Computed values

LAK on r²SCAN geometries run on amorphous In-Zn oxide (In:Zn = 1:2), In atom (bonded to 5 O; 3.83 Å from the defect) at an O vacancy holding one H (charge +1; as H on metal; the missing O was bonded to 1 In and 2 Zn; nearest metals Zn at 1.9 Å, In at 2.0 Å, Zn at 2.0 Å, In at 3.2 Å and Zn at 3.3 Å) (remark: such values missed their lab check, which had only other elements; a learned potential made the glass) finished: ¹¹⁵In nuclear quadrupole coupling constant (C_Q) = -193 MHz
RPBE//rev-vdW-DF2 run on TiNCl2(a) → TiCl2(a) + N(a) step on the TiN(100) slab with a terminating layer of N and Ti atoms finished: forward barrier Ea,fwd, referenced to the adsorbed reactant = 2.96 eV
r²SCAN+rVV10 run on an antiparallel bilayer of WS2 on MoS2 in AbA CbC stacking, sites lettered from the bottom, anions in capitals, strained to a common lattice, in an applied vertical field D/ε0, positive upward, atoms held fixed (remark: not checked against measurements) finished: energy relative to AbA BaB stacking at 2 V/nm = 16.27 meV per unit cell
r²SCAN with HSE06 band edges + a hydrogenic model with r²SCAN's band mass run on FeSi-type RuSi, interstitial boron (remark: an unsure finite-size correction; a lower state may be missing; spin-orbit coupling matters here, and is left out; a level near a band edge may be too shallow; this method missed its lab check) finished: (+3/+2) charge transition level above the VBM = 0.64 eV, (+3/+2) charge transition level below the CBM = 0.10 eV, (+2/+1) charge transition level above the VBM = 0.70 eV, (+2/+1) charge transition level below the CBM = 0.05 eV, (+1/0) charge transition level above the VBM = 0.73 eV, (+1/0) charge transition level below the CBM = 0.01 eV
HSE06 (relaxed in HSE06) run on interstitial H in a non-crystalline In-Ga-Zn mixed oxide (In:Ga:Zn = 1:2:1 by moles of metal) (remark: a learned potential made the glass; not checked against measurements; some of its traps are shallow in r2SCAN, and may ionise in a larger cell) finished: SD over sites of E(OH beside 2 trapped e⁻) − E(hydride) at q = -1 = 0.33 eV
r2SCAN run on coincidence interface of NiAl(110) with Ta-terminated WC-type TaN(0001), periodic interface cell with 13:20 surface cells, 16.1° between the lattices, TaN strain 1.5% × -0.6% (remark: not checked against measurements; an idealized interface) finished: work of separation for cleavage within the NiAl, with its interfacial layer left attached = 3.11 J m⁻²
r2SCAN run on ZnTe (zinc telluride), cadmium incorporated on the zinc sublattice, electrically neutral (remark: a lower structure may have been missed; this charge state may not be the stable one) finished: distance between Cd and its 4 nearest Te neighbours = 2.80 Å, stretching force constant between cadmium and each of its 4 nearest tellurium atoms = 4.0 eV/Å²
PBEsol ΔSCF on r²SCAN+rVV10 geometries run on hydroxyl-terminated α-Al2O3(0001) at a bridging OH coverage of 15.3 nm⁻², surface O atom (bonded to H and Al, and to Nb of the adsorbate; donating 2 H bonds to O; 0.4 Å above the adsorbate-free surface's top heavy atom) beside intact adsorbed NbF5, θ = 0.73 nm⁻² (remark: its lab check passed, but had no case like this; a bond of the surface opens) finished: O 1s core-electron binding energy (CEBE) from the adsorbate-free substrate's vacuum level on a scale anchored to one measured line = 536.32 eV, O 1s BE shift from the substrate signal = 1.98 eV
PBE0-D3(BJ)//ωB97X-D3(BJ) run on electron-attachment-induced cleavage of vapor-phase MoHCl into neutral MoCl and the atomic hydrogen anion (remark: not checked against measurements) finished: thermochemical threshold Eth(0 K) = 1.78 eV
PBEsol run on La-substituted wurtzite AlN (33.3% cation-site substitution), (0001) film, in-plane biaxial strain -2%, a single quasi-random Al32La16N48 configuration (remark: the same calculation in r2SCAN+rVV10 missed its lab check) finished: ordinary component of the high-frequency dielectric tensor, E ⊥ c = 6.74, electronic dielectric constant along [0001] = 6.75
scalar-relativistic PBE0 run on pair of neutral Ar and Lu atoms in vacuum, energy: CM frame, scattering: classical, potential: repulsive part, state: lowest found (remark: not checked against measurements) finished: σm at 100 eV = 4.32 Å², σm at 300 eV = 2.58 Å², σm at 1000 eV = 1.36 Å², σm at 3000 eV = 0.706 Å²
RPBE on rescaled r²SCAN geometries run on orthorhombic Ni2Si (nickel silicide) (Pnma, no. 62), bound F–vacancy pair, with the vacancy on the Ni site,, the lowest of the inequivalent Ni sites, F next to 1 Si, including the vacancy's formation, F taken from HF with release of H2, removed Ni referred to the pure element (remark: not checked against measurements) finished: heat of solution without zero-point correction = 3.23 eV, heat of solution with the ZPE correction calculated in r2SCAN = 3.17 eV
PBEsol (partly with r²SCAN force constants) + T-matrix and Boltzmann transport run on rhombohedral ZnInGaO4 (zinc indium gallium oxide) (R3m, no. 160), arsenic incorporated on the zinc sublattice, modeled as ordered, net charge +1 per defect, ignoring phonon scattering by free carriers, mean over all directions (remark: the same calculation in r2SCAN missed its lab check on dopants that give free carriers; the defect's scattering is probably a little low; the real, disordered material conducts heat much less well; rough, as it relaxed to another structure than r2SCAN's; that move may be an artifact of one k-point) finished: κph (T = 300 K, n_def = 1 × 10¹⁷ cm⁻³) = 23.2 W/(m·K), κ_lat(300 K) at a defect concentration of 1×10¹⁸ cm⁻³ = 22.9 W/(m·K), phonon contribution to the thermal conductivity at 300 K with 1 × 10¹⁹ defects per cm³ = 20.7 W/(m·K), 300 K lattice thermal conductivity at a defect density of 1E20 cm-3 = 14.1 W/(m·K), phononic thermal conductivity at 300 K with 1 × 10²¹ defects per cubic centimetre = 6.32 W/(m·K)
rev-vdW-DF2 run on bare Cu(111), band of the symmetric Hf-Cl stretch of Cl bonded to Hf (one mode per cell) at the reacting site after the step HfCl4 → HfCl3* + Cl*, 0.9 nm² cell (remark: such values missed their lab check in r2SCAN+rVV10; the product may have lower forms) finished: ν̃_harm = 354 cm-1
DD-PBE0 on r²SCAN+rVV10 geometries run on (Al, Sb) co-doped rutile TiO2 with 4 Al and 4 Sb on Ti sites in 8 formula units, most stable of the configurations tested, unstressed P-421m structure (remark: not checked against measurements) finished: calculated energy band gap = 4.38 eV
dielectric-dependent range-separated hybrid r²SCAN run on substitutional defect In_S in an unsupported 2H-WS2 sheet one monolayer thick (remark: such values missed their lab check) finished: (+1/0) charge transition level above the VBM = 1.11 eV, (+1/0) charge transition level below the CBM = 1.81 eV, charge-state transition energy E(+1/0) on the absolute vacuum scale = -5.32 eV, (0/−1) charge transition level above the VBM = 2.21 eV, (0/−1) charge transition level below the CBM = 0.72 eV, charge-state transition energy E(0/-1) on the absolute vacuum scale = -4.22 eV